DFT results

r2SCAN run on cubic Mg10Ir19B16(211) (space group I-43m, No. 217), 2 B termination above Mg6Ir2 finished: work function = 4.2 eV